Computed values

When SnAlMn in Pnma, orthorhombic is calculated with HSE06, the longest Mn–X distance (X = first-shell neighbor) is 3.260 Å.